{"formula": "Ti4Ta2C5", "sg": "C2/m", "case": "(001) surface, ending in half a plane of C over Ti2Ta", "xc": "r2SCAN", "shift of the outer C atoms toward the vacuum, relative to the slab midplane [Å]": -0.19}
{"formula": "potassium strontium phosphate", "sg": "Pnma", "case": "(001) facet, Sr-terminated, with 2 O beneath", "xc": "r2SCAN", "shift of the outer Sr atoms toward the vacuum, relative to the slab midplane [Å]": -0.30}
{"formula": "niobium germanide (Nb5Ge)", "sg": "Cmmm", "case": "(001) facet, terminated by half a plane of Nb2Ge, with 3 Nb beneath", "xc": "r2SCAN", "shift of the outer Ge atoms toward the vacuum, relative to the slab midplane [Å]": -0.07}
{"formula": "half-Heusler yttrium palladium bismuthide", "case": "(110) facet, YPdBi-terminated, with YPdBi beneath", "xc": "r2SCAN", "shift of the outer Y atoms toward the vacuum, relative to the slab midplane [Å]": -0.12, "shift of the outer Pd atoms toward the vacuum, relative to the slab midplane [Å]": -0.15, "shift of the outer Bi atoms toward the vacuum, relative to the slab midplane [Å]": 0.18}